formula; symmetry; functional; result
F6 Rb1 Sb1; Fm-3m; r²SCAN; calculated least direct gap 6.65 eV
FeNbBr8; Cmcm; r²SCAN+rVV10; "density 4.19 g/cm³; energy above competing phases 13 meV/atom; cohesive energy 3.22 eV/atom"
LiLuS2; I41/amd; r²SCAN+rVV10; "density 5.34 g/cm³; energy above competing phases 12 meV/atom; cohesive energy 5.19 eV/atom"
sodium tantalum hydride (NaTaH6); P-6m2; PBE; energy of formation -0.07 eV/atom
sodium strontium lutetium chloride (NaSrLuCl6); R3; PBE; "density 2.96 g/cm³; energy above competing phases 19 meV/atom; cohesive energy 3.97 eV/atom"
lanthanum cobalt germanide (La2CoGe3); P6/mmm; PBE; "shear modulus 52.7 GPa; Young's modulus 129 GPa"
UBeAl; C2/m; r²SCAN; volume 16.5 Å³/atom
magnesium zinc phosphide (MgZn2P2); F-43m; HSEsol; net moment 0.00 μB/atom
ScMnNi2Sb2; I-42d; r²SCAN; "density 7.05 g/cm³; cohesive energy 4.24 eV/atom; states at Fermi level 0.282 per eV per atom"
lithium cobalt manganese oxide (Li5Co2MnO8); C2/m; r²SCAN+U; volume 8.1 Å³/atom
Cl1 F3 Si1; Cmc21; r²SCAN+D4; net moment 0.00 μB/atom
Ba1 I1 Sb1 Sr1; R3m; HSE06; calculated least direct gap 1.87 eV
Cl1 I1 Pb1; Pnma; HSE06; calculated least direct gap 3.61 eV
barium calcium plutonium oxide (Ba2CaPuO6); P21/c; r²SCAN; volume 16.1 Å³/atom
barium ruthenium phosphide (BaRu2P2); I4/mmm; r²SCAN; "density 6.69 g/cm³; energy above competing phases -240 meV/atom; cohesive energy 5.36 eV/atom; states at Fermi level 0.32 per eV per atom"
lead manganese oxide (Pb2Mn3O8); C2/m; PBE; volume 13.4 Å³/atom
copper fluoride (Cu5F14); P-1; r²SCAN; "density 4.39 g/cm³; energy above competing phases 3 meV/atom; cohesive energy 3.36 eV/atom"
sodium manganese oxide (Na5Mn4O10); P1; r²SCAN+U; density 4.17 g/cm³
SnRuS; P21/c; PBE; "density 7.23 g/cm³; energy above competing phases 67 meV/atom; cohesive energy 4.63 eV/atom; states at Fermi level 0.46 per eV per atom"
francium thallium yttrium telluride (FrTlY2Te4); P2/m; HSE06; calculated least direct gap 2.04 eV
I1 La1 Te1; Pnma; r²SCAN+D4; density 6.15 g/cm³
cesium copper magnesium selenide (CsCuMg2Se3); P42/mmc; r²SCAN+rVV10; energy of formation -1.13 eV/atom
copper titanium bromide (Cu2TiBr6); P-3; r²SCAN; energy of formation -0.88 eV/atom
rubidium thallium telluride (RbTlTe2); I-4; r²SCAN; volume 37.7 Å³/atom
cesium lead arsenide (CsPbAs); R3m; HSE06; calculated band gap 0.75 eV
sodium yttrium chloride (NaYCl4); P-1; r²SCAN+rVV10; energy of formation -2.52 eV/atom
Na2BaMnO4F; I4/mcm; r²SCAN; volume 13.9 Å³/atom
P1 Se1 Y1 Zn1; P63mc; HSE06; calculated least direct gap 2.67 eV
Ca-Au-Bi compound CaAu6Bi2; P3m1; r²SCAN; volume 21.4 Å³/atom
iron gold fluoride (Fe2AuF3); C2; r²SCAN+U; lead of parallel spins over the best other order -12 meV per magnetic atom
Cr1 Li4 O6 Sb1; C2; r²SCAN; volume 9.1 Å³/atom
Ca3 N7 P3; P2/c; G0W0 with the Bethe-Salpeter equation (from r²SCAN); "energy of the lowest direct exciton by G0W0 and the Bethe-Salpeter equation 5.05 eV; calculated binding energy of the exciton that the optical gap counts 0.53 eV"